DFT results

Within HSE12s, Hf4InBi in Cmmm is found to have a density of electronic states g(E) within roughly 0.2 eV on either side of the Fermi level of 0.362 states/eV per atom. Within rev-vdW-DF2, ordered In0.25Al0.75P0.75Sb0.25 in Pmm2 (+2% uniaxial strain parallel to [001]) (remark: doubtful) is found to have an average electron effective mass of 0.17 m0. Within PBEsol+SOC, TaMnNiRh in I-4m2 is found to have a net magnetic moment μ of 0.0 Bohr magnetons per atom. Within GGA-PBEsol, Hf2TiNi4Ge4 in Immm (+0.8% uniaxial strain parallel to [010]) is found to have a density of electronic states g(E) within roughly 0.4 eV on either side of the Fermi level of 0.454 states/eV per atom, a strain energy E_s of 0.519 meV/atom and a uniaxial normal stress (compression negative) of 1.593 GPa. Pb2CuWO6 in C2/m was studied in PBEsol+DMFT, where its calculated band-gap energy equals 2.6 eV. Within PET-OMAD-S (machine-learned potential), YAu2Al in Fm-3m is found to have a V/N of 19 Å3/atom. Ba2SrRu3O9 in R-3m (at 1.5 GPa) was studied in GGA-PBEsol, where its V/N equals 13 Å3/atom. Within PET-OMat-S (machine-learned potential), L12 PtCo3 (ε_biax = -0.8% in the (110) plane) is found to have a strain energy E_s of 2.231 meV/atom and an average in-plane normal stress (+ tensile, − compressive) of -4.289 GPa.